Within r²SCAN+rVV10, amorphous Si3N4 with 4.3 NH2 and 4.3 NH per nm², with adsorbed CF4 (non-dissociative adsorption, θ = 0.86 nm⁻²) (remark: one small patch, and a learned potential made the glass; the surface is metastable, as it has a lower form) is found to have a surface deformation energy of -0.01 eV, an energy cost of distorting the adsorbate from its free geometry to its adsorbed geometry of 0.01 eV, an adsorbate-surface interaction energy relative to the deformed fragments of -0.31 eV, a ΔE_c,nl on adsorption (nonlocal dispersion term) of -0.22 eV, a change in zero-point energy upon adsorption of 0.02 eV and a maximum harmonic frequency of the adsorbate of 1262 cm^-1.
Within ωB97M-V/SMD//B3LYP-D4, Si-Ge bond breaking by HCl(aq) in SiGe modeled as a Si(GeH3)(OH)2-GeH3 cluster (3 more waters included explicitly, 1 mol dm⁻³ etchant with its components already associated, proceeds directly with no adduct) (remark: this method missed its lab check; ωB97M-V's barriers for Ge and SiGe are far above those from measured etch rates) is found to have a Gibbs free energy barrier at 25 °C (largest rise from the reactants or any preceding minimum) of 94.9 kJ/mol and a log10 of the Eyring rate constant per bond (s⁻¹) at 25 °C and 1 M preassociated etchant of -3.8.
Within scalar-relativistic ωB97M-V, an isolated pair of neutral Li and Ti atoms (lowest electronic state found, classical scattering by the repulsive part of the potential, by centre-of-mass energy) (remark: not checked against measurements) is found to have a momentum-transport cross section for collisions at 100 eV of 1.60 Å², a momentum-transport cross section for collisions at 300 eV of 0.751 Å², a momentum-transport cross section for collisions at 1000 eV of 0.294 Å² and a momentum-transport cross section for collisions at 3000 eV of 0.103 Å².
The reaction Ga* + 3 F* + CH4(g) → GaF2(CH3)(g) + HF(g) at the added Ga atom (originally bonded to 6 F) on GaF3(01-12) with an extra GaF3 formula unit (surface unit cell of 2.01 nm²) was studied in r²SCAN+rVV10 (remark: this method missed its lab check on which materials etch), where its ΔE_rxn per atom removed (overall reaction) equals 3.55 eV.
the wet-etch step in which aqueous H2O2 breaks the Si-O bond of the SiO2 cluster model Si(OSiH3)F2-OSiH3 while keeping its own O-O bond (1 M etchant, 3 more waters treated explicitly, associative channel) was studied in ωB97M-V/SMD//B3LYP-D4 (remark: this method missed its lab check; the change with temperature is unreliable), where its Gibbs free energy barrier at 80 °C (largest rise from the reactants or any preceding minimum) equals 83.4 kJ/mol and its per-bond log10 TST rate (rate in s⁻¹) for 1 M etchant at T = 80 °C equals 0.5.
the GeF3-OSiH3 + HF + H3O⁺ reaction (aqueous, Ge-O cleavage, SiGe oxide cluster model) (3 extra explicit H2O, [preassociated etchant] = 1 M, associative mechanism) was studied in r²SCAN-D4/SMD//B3LYP-D4 (remark: this method missed its lab check; no saddle was found, so a constrained structure stands in for it; in ωB97M-V/SMD it lies below a neighboring minimum, so is no barrier from that side), where its free energy of TS1 (Ge–F formation with H transfer) relative to the isolated reactants at 25 °C equals 30.4 kJ/mol.
Interstitial Mo in 4H-SiC (space group P63mc) (net spin 2 μB at charge +2 and 1 μB at charge +1) was studied in DD-r²SCAN (remark: the spin is unsure; from an extrapolated curve; such barriers missed their lab check, and real ones can be far lower), where its hole capture barrier E_b (classical, CCD, initial charge state q = +1) equals 0.45 eV.
An N atom (in N2; bonded to N, and to Co of the surface) of reacted N2O (split into N2 (on Co) and O (on Si)) on bare CoSi2(111), ending in a Si-Co-Si trilayer (coverage 0.91 per nm²) was studied in RPBE ΔSCF on r²SCAN+rVV10 geometries (remark: not checked against measurements; other products may be lower), where its core-level N 1s binding-energy shift (relative to N bonded to N and O in gaseous N2O, after adding the adsorbate-free surface's work function) equals -7.21 eV.